1. Zn6SeTe5 (P-4m2, #115): PBEsol incompressibility 52 GPa